{"formula": "magnesium mercury telluride MgHg2Te3", "sg": "Cmc21, orthorhombic", "xc": "DFT (LDA)", "volume [Å³/atom]": 33.6}